Calculated properties

Q: What does RPBE give for ordered Pd-for-Mo substitution (1 per 16 Mo sites) in Mo (Im-3m) (uncharged Mo15Pd ordered cell, symmetry Pm-3m)?
A: The mean lattice constant a (of the host's cell) is 3.176 Å.

Task: estimate the DFT-PBEsol result for ordered Si-for-W substitution (1 per 16 W sites) in W (Im-3m) (uncharged W15Si ordered cell, symmetry Pm-3m).
Answer: mean lattice constant a (of the host's cell) 3.139 Å